Calculated properties

We ran RPBE ΔSCF on r2SCAN+rVV10 geometries on a Cl atom (bonded to Ti, and to Al of the surface; one of 4 alike) of intact adsorbed TiCl4 on clean NiAl(110) slab (coverage 1.08 per nm²) (remark: its lab check passed, but had no case like this) and found that its Cl 2p3/2 core-level binding energy relative to EF (calibrated against one experimental peak) is 198.75 eV.
We ran PBEsol ΔSCF on r2SCAN+rVV10 geometries on a Cl atom (bonded to In; Cl-In 2.45 Å) of intact adsorbed InCl3 on amorphous Al₂O₃ with 7.2 OH groups/nm² (coverage 0.90 per nm²) (remark: its lab check passed, but had no case like this; one small patch, and a learned potential made the glass; the surface is metastable, as it has a lower form; a bond of the surface opens) and found that its EB(Cl 2p3/2) (adsorbate-free surface E_vac = 0, calibrated to one experimental line) is 203.31 eV.
We ran PBEsol ΔSCF on r2SCAN+rVV10 geometries on a Cl atom (bonded to Mo, and to 2 Ni of the surface) of intact adsorbed MoCl5 on bare NiSi(010), in the setting Pnma, whose b is the shortest axis (coverage 0.89 per nm²) (remark: its lab check passed, but had no case like this; the thin slab distorts; the surface is metastable, as it has a lower form; partly dissociated, with a bond stretched by over 18%; at best metastable, as a reacted form is lower) and found that its Cl 2p3/2 core-level binding energy relative to EF (calibrated against one experimental peak) is 198.31 eV.
We ran r2SCAN ΔSCF on r2SCAN+rVV10 geometries on a Cl atom (bonded to Nb; Cl-Nb 2.36 Å; one of 4 alike) of intact adsorbed NbCl5 on α-cristobalite SiO₂(101) surface with 4.9 single silanol groups per nm² (coverage 0.61 per nm²) (remark: its lab check passed, but had no case like this) and found that its EB(Cl 2p3/2) (adsorbate-free surface E_vac = 0, calibrated to one experimental line) is 204.67 eV.
When a Cl atom (bonded to Ta, and to Hf of the surface; Cl-Ta 2.48 Å, Cl-surface Hf 2.62 Å) of intact adsorbed TaCl5 on hydroxylated monoclinic HfO2(-111), with 2.3 terminal OH and 2.3 bridging OH per nm² (coverage 0.76 per nm²) is calculated with r2SCAN ΔSCF on r2SCAN+rVV10 geometries (remark: its lab check passed, but had no case like this; a bond of the surface opens), the EB(Cl 2p3/2) (adsorbate-free surface E_vac = 0, calibrated to one experimental line) is 204.23 eV.
We ran r2SCAN ΔSCF on r2SCAN+rVV10 geometries on a Cl atom (in Cl3Hf; bonded to Hf; one of 2 alike) of the adsorbed product of the step HfCl4 → HfCl3* + Cl* on bare Co(0001) surface (coverage 1.19 per nm²) (remark: its lab check passed, but had no case like this; the product may have lower forms) and found that its Cl 2p3/2 core-level binding energy relative to EF (calibrated against one experimental peak) is 198.76 eV.
When a Cl atom (in ClH2Si; bonded to Si) of reacted SiH2Cl2 (split into ClH2Si (on O) and Cl (on Ga)) on amorphous InGaZnO₄ with 6.9 OH groups/nm² (coverage 0.86 per nm²) is calculated with PBEsol ΔSCF on r2SCAN+rVV10 geometries (remark: its lab check passed, but had no case like this; one small patch, and a learned potential made the glass; the surface is metastable, as it has a lower form; other products may be lower), the EB(Cl 2p3/2) (adsorbate-free surface E_vac = 0, calibrated to one experimental line) is 204.52 eV.
When a Cl atom (in Cl2MoO; bonded to Mo, and to 2 W of the surface) of the adsorbed product of the step MoO2Cl2 → MoOCl2* + O* on bare W(110) surface (coverage 0.88 per nm²) is calculated with RPBE ΔSCF on r2SCAN+rVV10 geometries (remark: its lab check passed, but had no case like this; the product may have lower forms), the Cl 2p3/2 core-level binding energy relative to EF (calibrated against one experimental peak) is 199.00 eV.
When a Cl atom (bonded to Mo, and to 2 Ru of the surface) of intact adsorbed MoCl5 on Ru(0001) with one hcp-bound O atom per four top-layer Ru atoms (2×2 periodicity) (coverage 0.99 per nm²) is calculated with RPBE ΔSCF on r2SCAN+rVV10 geometries (remark: its lab check passed, but had no case like this; at best metastable, as a reacted form is lower), the Cl 2p3/2 core-level binding energy relative to EF (calibrated against one experimental peak) is 198.77 eV.
We ran r2SCAN ΔSCF on r2SCAN+rVV10 geometries on a Cl atom (in Cl2W; bonded to W, and to Si of the surface) of reacted WCl5 (split into Cl2W (on Co and Si), 2 × Cl (on Si) and Cl (on Co and Si)) on CoSi₂(111) (bare, Si-Co-Si termination) (coverage 0.91 per nm²) (remark: its lab check passed, but had no case like this; other products may be lower) and found that its Cl 2p3/2 core-level binding energy relative to EF (calibrated against one experimental peak) is 198.61 eV.
We ran r2SCAN ΔSCF on r2SCAN+rVV10 geometries on a Cl atom (bonded to Si, and to Si of the surface) of intact adsorbed SiMe2Cl2 on p(2×2) asymmetric-dimer reconstruction of clean Si(100) (coverage 0.85 per nm²) (remark: its lab check passed, but had no case like this; at best metastable, as a reacted form is lower) and found that its EB(Cl 2p3/2) (adsorbate-free surface E_vac = 0, calibrated to one experimental line) is 205.53 eV.
We ran RPBE ΔSCF on r2SCAN+rVV10 geometries on a Cl atom (bonded to Si, and to Ru of the surface; one of 2 alike) of intact adsorbed SiMe2Cl2 on clean RuAl(110) slab (coverage 1.00 per nm²) (remark: its lab check passed, but had no case like this; at best metastable, as a reacted form is lower) and found that its Cl 2p3/2 core-level binding energy relative to EF (calibrated against one experimental peak) is 200.40 eV.
We ran r2SCAN ΔSCF on r2SCAN+rVV10 geometries on a Cl atom (in ClMoO2; bonded to Mo) of the adsorbed product of the step O-H* + MoO2Cl2 → O-MoO2Cl* + HCl on surface-hydroxylated bixbyite-structured In₂O₃(111) bearing 3.4 bridge-bonded OH per nm² (coverage 0.56 per nm²) (remark: its lab check passed, but had no case like this; the product may have lower forms) and found that its EB(Cl 2p3/2) (adsorbate-free surface E_vac = 0, calibrated to one experimental line) is 204.69 eV.
When a Cl atom (bonded to 3 Rh of the surface) of reacted WCl6 (split into Cl5W (on Rh) and Cl (on Rh)) on bare Rh(111) surface (coverage 1.01 per nm²) is calculated with r2SCAN ΔSCF on r2SCAN+rVV10 geometries (remark: its lab check passed, but had no case like this; other products may be lower), the Cl 2p3/2 core-level binding energy relative to EF (calibrated against one experimental peak) is 198.54 eV.
We ran RPBE ΔSCF on r2SCAN+rVV10 geometries on a Cl atom (bonded to 3 Mo of the surface) of reacted TaCl5 (split into Cl4Ta (on Mo and O) and Cl (on Mo)) on Mo(110) with half a monolayer of O adsorbed at three-fold hollows in a (2×1) pattern (coverage 0.89 per nm²) (remark: its lab check passed, but had no case like this; other products may be lower) and found that its Cl 2p3/2 core-level binding energy relative to EF (calibrated against one experimental peak) is 198.94 eV.
When a Cl atom (bonded to Hf; one of 4 alike) of intact adsorbed HfCl4 on β-Si3N4(10-10) with 4.5 NH2 and 4.5 NH per nm² (coverage 0.76 per nm²) is calculated with PBEsol ΔSCF on r2SCAN+rVV10 geometries (remark: its lab check passed, but had no case like this), the EB(Cl 2p3/2) (adsorbate-free surface E_vac = 0, calibrated to one experimental line) is 202.65 eV.
When an added Cl atom (bonded to 1 Ti at 2.39 Å and 2 Zr at 2.47 to 2.70 Å; 2.1 Å into the monoclinic ZrO2(010) from the electrode's outer plane) at Cl on O's site (2.1 Å into the monoclinic ZrO2(010) from the electrode's outer plane) in a stack of metal-insulator-metal stack of monoclinic (010) ZrO₂ with (001) TiN electrodes and an additional oxygen dose of 5.5 × 10¹⁴ atoms/cm² is calculated with PBEsol ΔSCF on r2SCAN geometries (remark: atoms' shifts narrowly missed their lab check; one small model of the interface; the oxide's binding energies are probably too high), the Cl 2p3/2 core-level binding energy referenced to EF and calibrated against one experimental peak is 199.24 eV.
When a Cl atom (in Cl3MoO; bonded to Mo) of reacted MoOCl4 (split into Cl3MoO (on Ir) and Cl (on Ir)) on bare Ir(111) surface (coverage 0.98 per nm²) is calculated with RPBE ΔSCF on r2SCAN+rVV10 geometries (remark: its lab check passed, but had no case like this; other products may be lower; a charge-transfer final state, so the main line may lie higher), the Cl 2p3/2 core-level binding energy relative to EF (calibrated against one experimental peak) is 198.05 eV.
When a Cl atom (bonded to Mo) of intact adsorbed MoO2Cl2 on clean AlN(101̄0) slab (coverage 1.08 per nm²) is calculated with HSE06 ΔSCF on r2SCAN+rVV10 geometries (remark: its lab check passed, but had no case like this; partly dissociated, with a bond stretched by over 18%; at best metastable, as a reacted form is lower; less sure, as electrons probably drifted into a level that the hole pulls down), the EB(Cl 2p3/2) (adsorbate-free surface E_vac = 0, calibrated to one experimental line) is 204.20 eV.
We ran RPBE ΔSCF on r2SCAN+rVV10 geometries on a Cl atom (bonded to Ti of the surface) of reacted MoO2Cl2 (split into ClMoO2 (on Si and Ti) and Cl (on Ti)) on bare TiSi₂ (001) substrate (C54 phase) (coverage 0.64 per nm²) (remark: its lab check passed, but had no case like this; the thin slab distorts; the surface is metastable, as it has a lower form; other products may be lower) and found that its Cl 2p3/2 core-level binding energy relative to EF (calibrated against one experimental peak) is 198.09 eV.
We ran PBEsol ΔSCF on r2SCAN+rVV10 geometries on a Cl atom (in Cl2MoO; bonded to Mo) of the adsorbed product of the step MoO2Cl2 → MoOCl2* + O* on bare Al(111) (coverage 0.91 per nm²) (remark: its lab check passed, but had no case like this; the product may have lower forms) and found that its Cl 2p3/2 core-level binding energy relative to EF (calibrated against one experimental peak) is 198.15 eV.
When a Cl atom (bonded to Si, and to Ti of the surface; one of 3 alike) of intact adsorbed SiHCl3 on clean TiN(100) slab (coverage 0.86 per nm²) is calculated with PBEsol ΔSCF on r2SCAN+rVV10 geometries (remark: its lab check passed, but had no case like this; at best metastable, as a reacted form is lower), the Cl 2p3/2 core-level binding energy relative to EF (calibrated against one experimental peak) is 199.76 eV.